First-principles data

## HfZrO$_4$ in Pc, point defect Mn$_{\mathrm{Hf}}$, spin state with total moment 4 μB for defect charge -1 and 5 μB for defect charge -2
HISS + one-dimensional multiphonon theory with HSE06 coupling results
remark: such values missed their lab check badly, and real capture can be far faster
direct non-radiative multiphonon capture cross-section for electrons at 300 K, defect initially in charge state -1: 5.9e-22 cm²

## isolated neutral Si–Br atom pair, lowest state identified, spin-unrestricted SCF
scalar-relativistic r²SCAN results
difference between the numbers of majority- and minority-spin electrons at 0.5 Å: 3
difference between the numbers of majority- and minority-spin electrons at 0.6 Å: 3
difference between the numbers of majority- and minority-spin electrons at 0.7 Å: 1
difference between the numbers of majority- and minority-spin electrons at 0.8 Å: 1
difference between the numbers of majority- and minority-spin electrons at 0.9 Å: 1
difference between the numbers of majority- and minority-spin electrons at 1 Å: 1

## the gas-phase reaction CF3Cl → CF2Cl + F
a collision-limit estimate on r²SCAN-D4//PBE0-D3(BJ) results
remark: not checked against measurements
log10 of an upper bound on the high-pressure rate constant in s⁻¹ at 200 °C: -36.4
log10 of an upper bound on the high-pressure rate constant in s⁻¹ at 300 °C: -26.8
log10 of an upper bound on the high-pressure rate constant in s⁻¹ at 400 °C: -20.1

## Ge-Si bond breaking by H2O, with assistance from NH$_3$, in the water-solvated Ge(SiH$_3$)(OH)$_2$-SiH$_3$ cluster model of SiGe, 3 additional explicit water molecules, 1 M etchant, associative mechanism
LC-ωPBE-D3(BJ)/SMD//B3LYP-D4 results
remark: this method missed its lab check; in ωB97M-V/SMD it lies below a neighboring minimum, so is no barrier from that side
ΔG‡(TS1) vs. separated reactants (Ge–O formation + H transfer, 25 °C): 48.6 kJ mol⁻¹

## gas-phase dissociation TaCl3(OtBu)⁻ → TaCl2(OtBu)⁻ + Cl
ωB97M-V//ωB97X-D3(BJ) results
remark: not checked against measurements; spin-contaminated
D(0 K): 5.08 eV

## amorphous phase of In-Ga-Zn-O with 2:1:2 cation stoichiometry, O atom (bonded to 3 In; 3.94 Å from the defect) at interstitial H (charge +1; as a hydroxyl; nearest metals Ga at 2.4 Å, In at 2.4 Å, In at 2.7 Å, Zn at 2.8 Å and Zn at 3.0 Å)
HSE06 on r²SCAN geometries results
remark: such values missed their lab check; a learned potential made the glass
electric quadrupole coupling constant C_Q of the O-17 nucleus: 5.35 MHz

## Ni on N's site in free-standing monolayer h-BN
HSE results
remark: such sites, shapes and spins missed their lab check
total magnetic moment (spin only) in charge state -1: 0.0 μB
d(Ni–B) to the nearest neighbour at q = -1: 1.90 angstrom
atomic charge of Ni by Bader partitioning, total charge -1: -0.70 e

## bare C54-phase TiSi$_2$(001), surface Ti atom (bonded to 6 Si, and to O and C of the adsorbate; 0.1 Å above the adsorbate-free surface's top heavy atom) beside intact adsorbed CO, adsorbed at an areal density of 0.64/nm²
RPBE ΔSCF on r²SCAN+rVV10 geometries results
remark: its lab check passed, but had no case like this; the thin slab distorts; the surface is metastable, as it has a lower form; its calibration, in a metal, may not carry over
Ti 2p3/2 XPS peak position on a Fermi-referenced binding-energy scale calibrated with one measured line: 454.09 eV

## dissociation of adsorbed CH$_3$CH(CH$_3$)CH$_3$ into CH$_3$CH(CH$_2$)CH$_3$* and H* on Al-terminated Al$_3$Ti(110)
harmonic transition-state theory on rev-vdW-DF2 results
remark: this method missed its lab check on barriers
log₁₀ of the forward rate constant k$_f$ (s⁻¹) at 200 °C: -4.2
log₁₀ of the forward rate constant k$_f$ (s⁻¹) at 300 °C: -1.3
log₁₀ of the forward rate constant k$_f$ (s⁻¹) at 400 °C: 0.7
log10 of the backward rate constant in site⁻¹ s⁻¹ at 300 °C and unit coverages: 3.5
base-10 logarithm of the reactive sticking coefficient at 300 °C: -13.8

## alpha-quartz SiO$_2$ in P3$_2$21, K$_{\mathrm{i}}$-C$_{\mathrm{O}}$ pair, charge 0, C1 symmetry, local vibrational mode: the highest of 2, in a phonon gap
r²SCAN results
fraction of the mode's kinetic energy localized on the defect's C atom: 0.75
fraction of the mode's kinetic energy on a Si atom 1.82 Å from the defect's C atom: 0.10
fraction of the mode's kinetic energy on a Si atom 1.84 Å from the defect's C atom: 0.07
polar angle θ of the displacement relative to c (defect C): 55 °

## a-InGaZnO$_4$ at a low density of 5.53 g/cm³, O atom (neighbours Ga at 1.86 Å (which has 4 O), Zn at 1.88 Å (4 O), Zn at 1.98 Å (4 O)), defect-free, melt-quenched sample 5
r²SCAN ΔSCF results
remark: not checked against measurements; a learned potential made the glass
XPS chemical shift ΔE$_b$ of the O 1s level relative to its mean in the defect-free film: -0.15 eV

## gas-phase dissociative electron attachment e⁻ + GeH2Me → GeHMe⁻ + H
B2GP-PLYP-D3(BJ)//ωB97X-D3(BJ) results
remark: not checked against measurements
thermochemical reaction threshold ΔE(0 K): 1.61 eV

## bare W(110) surface, reaction [C6H5N]H* + Mo(NtBu)2(NMe2)2 → [C6H5N]Mo(NtBu)2(NMe2)* + HNMe2 (Mo(NtBu)2(NMe2)2 = bis(tert-butylimido)bis(dimethylamido)molybdenum) at a full inhibitor layer of aniline (bound by aniline → C6H6N* + ½ H2; 2.0 per nm²), surface cell area 1.48 nm², p = 10 Pa
transition-state theory on r²SCAN+rVV10 results
remark: not checked against measurements; from a constrained structure, not a true saddle; with estimated vibrations
Arrhenius activation energy referenced to the adsorbed state at 250 °C: 0.27 eV
log10 A (s⁻¹), reaction from the adsorbed state, 250 °C: 9.3
log10 of the surface reaction rate constant relative to the adsorbed state, k in s⁻¹, T = 250 °C: 6.7
decadic logarithm of the reverse reaction rate constant, k in s⁻¹, at 250 °C: 8.0
log10 of the reactive sticking probability at 250 °C: -3.0

## the gas-phase dissociation BBr2I → BBrI + Br
PBE0-D3(BJ)//ωB97X-D3(BJ) results
remark: not checked against measurements
bond dissociation energy D_0: 4.16 eV

## bare GaN(10-10) facet, reaction Hf(NMe2)4 → Hf(NMe2)3* + NMe2* (dissociative adsorption), periodic surface cell, 0.99 nm²
HSE06-D3(BJ)//r²SCAN+rVV10 results
remark: not checked against measurements
ΔE$_{ads}$ before reaction (negative if bound): -4.99 eV
energy change from the separated reactants to the product, at the best site located: -5.07 eV

## reaction N2* → 2 N* on Ni-terminated δ-Ni2Si(100) (axes b < a < c)
rev-vdW-DF2 results
remark: not checked against measurements
reaction energy with each species adsorbed separately: 1.05 eV